Simulation summary

Crystal & Symmetry & Method & Elastic shear modulus [GPa] & Elastic modulus (E) [GPa] \\
\hline
Nb$_{9}$AuIn & I4mm & DFT (r2SCAN) & 39 & 109 \\
NaLi$_{2}$LuF$_{6}$ & R3 & DFT (r2SCAN) & 20 & 53 \\
BaCdPF & P4/nmm & r2SCAN+rVV10 & 31 & 79 \\
Mn$_{7}$Ni$_{8}$Be & Pm$\bar{3}$m & DFT (r2SCAN) & 79 & 203 \\
Hf$_{3}$V$_{3}$BeGe$_{2}$ & P$\bar{6}$2m & DFT (PBEsol) & 102 & 252 \\
Ta$_{4}$CN$_{3}$ & P$\bar{6}$m2 & DFT (r2SCAN) & 232 & 567 \\
Pd$_{2}$HfIn & Fm$\bar{3}$m & DFT (r2SCAN) & 38 & 107 \\
BeZn2P2 & I41/amd & DFT (r2SCAN) & 46 & 116 \\